Simulation summary

Task: estimate the r²SCAN result for an O atom (bonded to 1 Ga and 3 Zn; 2.85 Å from the defect) at an O vacancy (charge +2; the missing O was bonded to 3 In and 1 Ga; nearest metals In at 2.2 Å, Ga at 2.4 Å, In at 2.4 Å, In at 2.6 Å and Ga at 3.4 Å) in amorphous form of InGaZnO4 (remark: such values missed their lab check; a learned potential made the glass).
Answer: ¹⁷O quadrupole coupling C_Q (eQV_zz/h) -4.42 MHz and η_Q 0.60

Q: What does HSE06 on r2SCAN geometries give for an O atom (bonded to 3 In and 1 Zn at 1.96 to 2.20 Å) in amorphous multicomponent oxide with In, Ga and Zn cations in a mole ratio of 5:1:3 (no defects, quench #1) (remark: such values missed their lab check; a learned potential made the glass)?
A: The ¹⁷O quadrupole coupling C_Q (eQV_zz/h) is 1.34 MHz.

Task: estimate the HSE06 on r2SCAN geometries result for an O atom (bonded to 4 In at 2.15 to 2.36 Å) in amorphous In-Ga-O with In:Ga = 3:1 (no defects, quench #3) (remark: such values missed their lab check; a learned potential made the glass).
Answer: ¹⁷O quadrupole coupling C_Q (eQV_zz/h) 3.15 MHz

Task: estimate the r²SCAN result for an O atom (bonded to 2 In and 1 Zn; 1.56 Å from the defect) at an O vacancy holding two H (charge +2; as one H on metal and a hydroxyl; the missing O was bonded to 1 In, 1 Ga and 1 Zn; nearest metals Zn at 1.7 Å, Ga at 2.0 Å, In at 2.8 Å, Zn at 3.3 Å and Zn at 3.3 Å) in amorphous multicomponent oxide with In, Ga and Zn cations in a mole ratio of 5:1:6 (remark: such values missed their lab check; a learned potential made the glass).
Answer: ¹⁷O quadrupole coupling C_Q (eQV_zz/h) 2.43 MHz and η_Q 0.55

Task: estimate the HSE06 on r2SCAN geometries result for an O atom (bonded to 1 In and 3 Zn at 1.90 to 2.16 Å) in amorphous multicomponent oxide with In, Ga and Zn cations in a mole ratio of 2:1:3 (no defects, quench #2) (remark: such values missed their lab check; a learned potential made the glass).
Answer: ¹⁷O quadrupole coupling C_Q (eQV_zz/h) 3.53 MHz

Q: What does r²SCAN give for an O atom (bonded to 1 In, 1 Ga and 1 Zn at 1.83 to 2.10 Å) in amorphous multicomponent oxide with In, Ga and Zn cations in a mole ratio of 3:1:1 (no defects, quench #1) (remark: such values missed their lab check; a learned potential made the glass)?
A: The ¹⁷O quadrupole coupling C_Q (eQV_zz/h) is 4.34 MHz and the η_Q is 0.61.

Task: estimate the r²SCAN result for an O atom (bonded to 3 In and 1 Ga; 3.93 Å from the defect) at an O vacancy holding one H (charge -1; as H on metal; the missing O was bonded to 1 In and 2 Ga; nearest metals Ga at 1.9 Å, Ga at 2.0 Å, In at 2.2 Å, In at 3.1 Å and Ga at 3.2 Å) in amorphous In-Ga-O with In:Ga = 1:1 (remark: such values missed their lab check; a learned potential made the glass; it may ionize in a larger cell; metals trap two of the electrons, and in HSE06 such forms are almost never as stable as charge +1).
Answer: ¹⁷O quadrupole coupling C_Q (eQV_zz/h) -2.59 MHz and η_Q 0.21

Task: estimate the r²SCAN result for an O atom (bonded to 3 In and 1 Ga; 3.65 Å from the defect) at an O vacancy (charge +2; the missing O was bonded to 3 In; nearest metals In at 2.2 Å, In at 2.5 Å, Ga at 2.7 Å, Zn at 2.7 Å and Zn at 2.8 Å) in amorphous multicomponent oxide with In, Ga and Zn cations in a mole ratio of 2:1:1 (remark: such values missed their lab check; a learned potential made the glass; includes a lasting rearrangement of the glass).
Answer: ¹⁷O quadrupole coupling C_Q (eQV_zz/h) 3.43 MHz and η_Q 0.52

Task: estimate the r²SCAN result for an O atom (bonded to 3 In at 2.06 to 2.25 Å) in amorphous multicomponent oxide with In, Ga and Zn cations in a mole ratio of 4:2:3 (no defects, quench #5) (remark: such values missed their lab check; a learned potential made the glass).
Answer: ¹⁷O quadrupole coupling C_Q (eQV_zz/h) -3.19 MHz and η_Q 0.85

Q: What does r2SCAN with semicore states give for an O atom (bonded to 1 In, 1 Ga and 1 Zn at 1.85 to 2.17 Å) in amorphous multicomponent oxide with In, Ga and Zn cations in a mole ratio of 1:3:2 (no defects, quench #1) (remark: such values missed their lab check; a learned potential made the glass)?
A: The ¹⁷O quadrupole coupling C_Q (eQV_zz/h) is 6.10 MHz.

Task: estimate the HSE06 on r2SCAN geometries result for an O atom (bonded to 1 Ga and 2 Zn; to 1 In, 1 Ga and 2 Zn without the defect; 2.91 Å from the defect) at interstitial H (charge -1; as H on metal; nearest metals Zn at 1.6 Å, Zn at 1.6 Å, In at 2.7 Å, Zn at 3.1 Å and Zn at 3.2 Å) in amorphous multicomponent oxide with In, Ga and Zn cations in a mole ratio of 1:3:6 (remark: such values missed their lab check; a learned potential made the glass; usually not the lowest form at this charge; includes a lasting rearrangement of the glass).
Answer: ¹⁷O quadrupole coupling C_Q (eQV_zz/h) 3.85 MHz